Computed values

amorphous Al$_2$O$_3$ with 7.2 OH/nm², reaction O-[C3H9Si]* + InCp → O-In* + [C3H9Si]C5H5 (InCp = (cyclopentadienyl)indium) at a full inhibitor layer of (dimethylamino)trimethylsilane (bound by SiMe3(NMe2) + H* → SiC3H9* + C2H7N; 2.7 per nm²), supercell area 1.11 nm², p$_{gas}$ = 10 Pa by transition-state theory on HSE06-D3(BJ)//r²SCAN+rVV10 (remark: not checked against measurements; an unconfirmed saddle; one patch of a glass that a learned potential made; the slab has a lower form; with estimated vibrations) -> common logarithm of the forward reaction rate coefficient (per second, from the adsorbed state) at 250 °C -11.6
bare tungsten(110), reaction Hf(NMe2)4 → C8H23HfN4* + H* (by C-H scission; Hf(NMe2)4 = tetrakis(dimethylamido)hafnium) at a full inhibitor layer of aniline (bound by aniline → C6H6N* + ½ H2; 2.7 per nm²), less one molecule per cell,, supercell area 1.48 nm², p$_{gas}$ = 10 Pa by transition-state theory on rev-vdW-DF2//r²SCAN+rVV10 (remark: not checked against measurements; with estimated vibrations) -> common logarithm of the forward reaction rate coefficient (per second, from the adsorbed state) at 250 °C 3.5
bare copper(111), reaction [C4H9S]* + SiH3(NSi2H6) → NSi2H6* + [C4H9S]SiH3 at a full inhibitor layer of butanethiol (bound by BuSH → C4H9S* + ½ H2; 6.1 per nm²), less one molecule per cell,, supercell area 1.48 nm², p$_{gas}$ = 10 Pa by transition-state theory on rev-vdW-DF2//r²SCAN+rVV10 (remark: not checked against measurements; an unconfirmed saddle; other bonds change too; with estimated vibrations) -> common logarithm of the forward reaction rate coefficient (per second, from the adsorbed state) at 250 °C -11.9
bare Co(0001), reaction Hf(NMe2)4 → Hf(NMe2)3* + NMe2* (Hf(NMe2)4 = tetrakis(dimethylamido)hafnium) at a full inhibitor layer of butylphosphonic acid (bound by BuPO3H2 → PC4H10O3* + ½ H2; 5.4 per nm²), less one molecule per cell,, 1.47 nm² cell, gas at 10 Pa by transition-state theory on rev-vdW-DF2//r²SCAN+rVV10 (remark: not checked against measurements; a structure isn't fully relaxed; from a constrained structure, not a true saddle; the inhibitors move aside, over an unknown barrier; with estimated vibrations) -> common logarithm of the forward reaction rate coefficient (per second, from the adsorbed state) at 250 °C -45.0
disordered RuO2 layer on Ru(0001), with 3.8 OH per nm² (a model of ruthenium's native oxide), reaction Ru(tmm)(CO)3 → Ru(tmm)(CO)2* + CO (Ru(tmm)(CO)3 = tricarbonyl(trimethylenemethane)ruthenium) at a full inhibitor layer of butylphosphonic acid (bound by BuPO3H2 + OH* → PC4H10O3* + H2O; 3.8 per nm²), 1.57 nm² cell, gas at 10 Pa by transition-state theory on optB88-vdW//r²SCAN+rVV10 (remark: not checked against measurements; from a constrained structure, not a true saddle; its electronic state is in doubt; one patch of a glass that a learned potential made; with estimated vibrations) -> common logarithm of the forward reaction rate coefficient (per second, from the adsorbed state) at 250 °C -27.9
amorphous SiO$_2$ with 4.1 OH/nm², reaction AlHMe2 → AlC2H6* + H* (AlHMe2 = hydridodimethylaluminium), supercell area 1.45 nm², p$_{gas}$ = 10 Pa by transition-state theory on HSE06-D3(BJ)//r²SCAN+rVV10 (remark: r2SCAN+rVV10 missed its lab check on sticking probabilities; one patch of a glass that a learned potential made; the slab has a lower form; with estimated vibrations) -> common logarithm of the forward reaction rate coefficient (per second, from the adsorbed state) at 250 °C 1.6
amorphous HfO$_2$ with 6.7 OH/nm², reaction O-H* + Hf(NMe2)4 → O-Hf(NMe2)3* + HNMe2 (Hf(NMe2)4 = tetrakis(dimethylamido)hafnium) at a full inhibitor layer of butyltrihydroxysilane (bound by Si(nBu)(OH)3 + OH* → SiC4H11O3* + H2O; 4.2 per nm²), less one molecule per cell,, supercell area 1.19 nm², p$_{gas}$ = 10 Pa by transition-state theory on ωB97M-V//r²SCAN+rVV10 (remark: not checked against measurements; one patch of a glass that a learned potential made; the inhibitors move aside, over an unknown barrier; the reference layer relaxed to a lower form; with estimated vibrations) -> common logarithm of the forward reaction rate coefficient (per second, from the adsorbed state) at 250 °C -17.4
hydroxylated rutile SnO2(110), with 4.7 terminal OH and 4.7 bridging OH per nm², reaction O-[C3H9Si]* + HfCl4 → O-HfCl3* + [C3H9Si]Cl at a full inhibitor layer of (dimethylamino)trimethylsilane (bound by SiMe3(NMe2) + H* → SiC3H9* + C2H7N; 2.3 per nm²), less one molecule per cell,, 1.29 nm² cell, gas at 10 Pa by transition-state theory on rev-vdW-DF2//r²SCAN+rVV10 (remark: not checked against measurements; from a constrained structure, not a true saddle; sensitive to the slab's thickness; with estimated vibrations) -> common logarithm of the forward reaction rate coefficient (per second, from the adsorbed state) at 250 °C -11.4
TiN (100), bare, reaction [C2H6N]* + Ru(EtCp)(NC4H4) → EtCp* + [C2H6N]Ru(NC4H4) (Ru(EtCp)(NC4H4) = (ethylcyclopentadienyl)(pyrrolyl)ruthenium) at a full inhibitor layer of bis(dimethylamino)dimethylsilane (bound by SiMe2(NMe2)2 → SiC4H12N* + C2H6N*; 1.1 per nm²), supercell area 1.78 nm², p$_{gas}$ = 10 Pa by transition-state theory on optB88-vdW//r²SCAN+rVV10 (remark: not checked against measurements; from a constrained structure, not a true saddle; its electronic state is in doubt; with estimated vibrations) -> common logarithm of the forward reaction rate coefficient (per second, from the adsorbed state) at 250 °C -22.9
bare Ru(0001), reaction [C7H18NSi]* + Ru(EtCp)2 → EtCp* + [C7H18NSi]Ru(EtCp)* (Ru(EtCp)2 = bis(ethylcyclopentadienyl)ruthenium) at a full inhibitor layer of (diethylamino)trimethylsilane (bound by SiMe3(NEt2) → SiC7H18N* + ½ H2; 1.9 per nm²), 1.57 nm² cell, gas at 10 Pa by transition-state theory on optB88-vdW//r²SCAN+rVV10 (remark: not checked against measurements; from a constrained structure, not a true saddle; with estimated vibrations) -> common logarithm of the forward reaction rate coefficient (per second, from the adsorbed state) at 250 °C -33.5
amorphous InGaZnO$_4$ with 6.9 OH/nm², reaction HfCl4 → HfCl3* + Cl* at a full inhibitor layer of butanethiol (bound by BuSH + OH* → C4H9S* + H2O; 5.2 per nm²), supercell area 1.16 nm², p$_{gas}$ = 10 Pa by transition-state theory on optB88-vdW//r²SCAN+rVV10 (remark: not checked against measurements; a surface atom is drawn up, over an unknown barrier; from a constrained structure, not a true saddle; one patch of a glass that a learned potential made; the slab has a lower form; the top may be a constrained point on the way into the layer; with estimated vibrations) -> common logarithm of the forward reaction rate coefficient (per second, from the adsorbed state) at 250 °C 2.9
Si$_{0.5}$Ge$_{0.5}$(100) with OH on each dimer's Si and H on its Ge, on alternate sides of the row, reaction O-[C3H9Si]* + Ru(EtCp)2 → O-Ru(EtCp)* + [C3H9Si]EtCp (Ru(EtCp)2 = bis(ethylcyclopentadienyl)ruthenium) at a full inhibitor layer of (dimethylamino)trimethylsilane (bound by SiMe3(NMe2) + H* → SiC3H9* + C2H7N; 3.3 per nm²), supercell area 1.22 nm², p$_{gas}$ = 10 Pa by transition-state theory on optB88-vdW//r²SCAN+rVV10 (remark: not checked against measurements; from a constrained structure, not a true saddle; one random arrangement of the alloy; with estimated vibrations) -> common logarithm of the forward reaction rate coefficient (per second, from the adsorbed state) at 250 °C -49.3
OH-terminated a-MoO$_3$ (4.1 OH/nm²) as a model for molybdenum native oxide, reaction O-H* + Ru(EtCp)(NC4H4) → O-Ru(EtCp)* + pyrrole (Ru(EtCp)(NC4H4) = (ethylcyclopentadienyl)(pyrrolyl)ruthenium), supercell area 1.46 nm², p$_{gas}$ = 10 Pa by transition-state theory on r²SCAN+rVV10 (remark: this method missed its lab check on sticking probabilities; an upper limit; from a constrained structure, not a true saddle; one patch of a glass that a learned potential made; with estimated vibrations) -> common logarithm of the forward reaction rate coefficient (per second, from the adsorbed state) at 250 °C 7.2
bare Rh(111), reaction HfCl4 → HfCl3* + Cl* at a full inhibitor layer of butanethiol (bound by BuSH → C4H9S* + ½ H2; 7.0 per nm²), less one molecule per cell,, 0.99 nm² cell, gas at 10 Pa by transition-state theory on rev-vdW-DF2//r²SCAN+rVV10 (remark: not checked against measurements; from a constrained structure, not a true saddle; its electronic state is in doubt; r2SCAN+rVV10's magnetism here may be an artefact; the inhibitors move aside, over an unknown barrier; the reference layer relaxed to a lower form; the top may be a constrained point on the way into the layer; with estimated vibrations) -> common logarithm of the forward reaction rate coefficient (per second, from the adsorbed state) at 250 °C -19.5
w-CoO(0001) with a bridging OH density of 5.7 × 10¹⁴ cm⁻² (Co native oxide model), reaction O-H* + Hf(NMe2)4 → O-Hf(NMe2)3* + HNMe2 (Hf(NMe2)4 = tetrakis(dimethylamido)hafnium) at a full inhibitor layer of bis(dimethylamino)dimethylsilane (bound by SiMe2(NMe2)2 + H* → SiC4H12N* + C2H7N; 2.8 per nm²), supercell area 1.40 nm², p$_{gas}$ = 10 Pa by transition-state theory on HSE06-D3(BJ)//r²SCAN+rVV10 (remark: not checked against measurements; from a constrained structure, not a true saddle; with estimated vibrations) -> common logarithm of the forward reaction rate coefficient (per second, from the adsorbed state) at 250 °C -46.0
OH- and NH-terminated β-Si$_3$N$_4$(0001) (6.0 OH/nm², 6.0 NH/nm²), reaction O-H* + Ru(EtCp)(dmpd) → O-Ru(dmpd)* + EtCpH (Ru(EtCp)(dmpd) = (2,4-dimethylpentadienyl)(ethylcyclopentadienyl)ruthenium), supercell area 1.50 nm², p$_{gas}$ = 10 Pa by transition-state theory on rev-vdW-DF2//r²SCAN+rVV10 (remark: this method missed its lab check on sticking probabilities; the slab has a lower form) -> common logarithm of the forward reaction rate coefficient (per second, from the adsorbed state) at 250 °C -2.1
amorphous Si2N2O with 1.7 NH2, 3.4 OH and 3.4 NH per nm², reaction N-H* + Ru(PhEt)(Et-chd) → N-Ru(PhEt)(Et-chd·H)* (Ru(PhEt)(Et-chd) = (1-ethyl-1,4-cyclohexadiene)(ethylbenzene)ruthenium), 1.18 nm² cell, gas at 10 Pa by transition-state theory on HSE06-D3(BJ)//r²SCAN+rVV10 (remark: r2SCAN+rVV10 missed its lab check on sticking probabilities; a lower path may exist; its edge-sharing tetrahedra may be unusually reactive; one patch of a glass that a learned potential made; the slab has a lower form; with estimated vibrations) -> common logarithm of the forward reaction rate coefficient (per second, from the adsorbed state) at 250 °C -5.6
bare molybdenum(110), reaction MoCp2H2 → C10H11Mo* + H* (by C-H scission; MoCp2H2 = bis(cyclopentadienyl)dihydridomolybdenum) at a full inhibitor layer of bis(dimethylamino)dimethylsilane (bound by SiMe2(NMe2)2 → SiC6H17N2* + ½ H2; 2.0 per nm²), supercell area 1.54 nm², p$_{gas}$ = 10 Pa by transition-state theory on r²SCAN+rVV10 (remark: not checked against measurements; from a constrained structure, not a true saddle; the inhibitors move aside, over an unknown barrier; the top may be a constrained point on the way into the layer; with estimated vibrations) -> common logarithm of the forward reaction rate coefficient (per second, from the adsorbed state) at 250 °C -0.2
bare TiSi$_2$(001) in the C54 phase, reaction Hf(NMe2)4 → C8H23HfN4* + H* (by C-H scission; Hf(NMe2)4 = tetrakis(dimethylamido)hafnium) at a full inhibitor layer of 3-hexyne (bound by hexyne → C6H9* + H*; 2.6 per nm²), supercell area 1.57 nm², p$_{gas}$ = 10 Pa by transition-state theory on rev-vdW-DF2//r²SCAN+rVV10 (remark: not checked against measurements; the slab has a lower form; with estimated vibrations) -> common logarithm of the forward reaction rate coefficient (per second, from the adsorbed state) at 250 °C -5.9, log10 of the reactive sticking coefficient at 250 °C -20.9
H-passivated Ge(100)-2×1 with each dimer atom bonded to one H, reaction Ge-H* + MoOCl4 → Ge-MoOCl3* + HCl, supercell area 1.28 nm², p$_{gas}$ = 10 Pa by transition-state theory on HSE06-D3(BJ)//r²SCAN+rVV10 (remark: r2SCAN+rVV10 missed its lab check on sticking probabilities; an electron probably moves on adsorption; its electronic state is in doubt; the path was followed in a higher electronic state; with estimated vibrations) -> common logarithm of the forward reaction rate coefficient (per second, from the adsorbed state) at 250 °C 3.9
hydroxylated (0001) surface of hexagonal La$_2$O$_3$ with 10.0 OH groups per nm², reaction MoO2Cl2 → MoO2Cl* + Cl* at a full inhibitor layer of aniline (bound by aniline + OH* → C6H6N* + H2O; 3.3 per nm²), less one molecule per cell,, supercell area 1.20 nm², p$_{gas}$ = 10 Pa by transition-state theory on optB88-vdW//r²SCAN+rVV10 (remark: not checked against measurements; from a constrained structure, not a true saddle; the slab has a lower form; the surface has many forms, and lower ones may exist; with estimated vibrations) -> common logarithm of the forward reaction rate coefficient (per second, from the adsorbed state) at 400 °C 11.2
amorphous TiO2 with 4.1 OH per nm², carrying the product of O-H* + Ru(chd)(CO)3 → O-Ru(CO)3(chd·H)*, reaction Ru(CO)3(chd·H)* + H2 → Ru(CO)2(chd·H)(H2)* + CO, supercell area 1.46 nm², p$_{gas}$ = 10 Pa by transition-state theory on optB88-vdW//r²SCAN+rVV10 (remark: not checked against measurements; a lower path may exist; one patch of a glass that a learned potential made; the ligand could probably leave far faster unaided; with estimated vibrations) -> common logarithm of the forward reaction rate coefficient (per second, from the adsorbed state) at 250 °C -1.4
(2×1)-reconstructed Si(100) with each dimer capped by one NH$_2$ and one H (NH$_2$ groups all on the same side of the row), reaction Si-H* + Ru(dmbd)(CO)3 → Si-Ru(CO)3(dmbd·H)* (Ru(dmbd)(CO)3 = tricarbonyl(2,3-dimethylbutadiene)ruthenium), supercell area 1.18 nm², p$_{gas}$ = 10 Pa by transition-state theory on HSE06-D3(BJ)//r²SCAN+rVV10 (remark: r2SCAN+rVV10 missed its lab check on sticking probabilities; the saddle may be that of another motion; with estimated vibrations) -> common logarithm of the forward reaction rate coefficient (per second, from the adsorbed state) at 250 °C -1.9
bare Pt(111), reaction MoO2Cl2 → MoO2Cl* + Cl* at a full inhibitor layer of butylphosphonic acid (bound by BuPO3H2 → PC4H10O3* + ½ H2; 4.8 per nm²), 1.67 nm² cell, gas at 10 Pa by transition-state theory on optB88-vdW//r²SCAN+rVV10 (remark: not checked against measurements; from a constrained structure, not a true saddle; the top may be a constrained point on the way into the layer; with estimated vibrations) -> common logarithm of the forward reaction rate coefficient (per second, from the adsorbed state) at 400 °C 1.0
bare TaN(100) (cubic, distorted), reaction Mo(PhEt)2 → C16H19Mo* + H* (by C-H scission, with the H going to the surface's N; Mo(PhEt)2 = bis(ethylbenzene)molybdenum), supercell area 1.54 nm², p$_{gas}$ = 10 Pa by transition-state theory on rev-vdW-DF2//r²SCAN+rVV10 (remark: this method missed its lab check on sticking probabilities; a higher saddle may lie on the way; a structure isn't fully relaxed; its electronic state is in doubt; the adsorbed molecule has a nearly broken bond; the ideal slab's distortion is peculiar to this cell; with estimated vibrations) -> common logarithm of the forward reaction rate coefficient (per second, from the adsorbed state) at 250 °C 8.2